elemental bromine (#71) by RPA@r²SCAN → total energy with respect to the Cmce structure 247.6 meV per atom
carbon bisulfide (#194) by hybrid DFT (HSE06) (remark: doubtful: it includes the strain energy of another functional's geometry) → total energy with respect to the Cmce structure 1669 meV per atom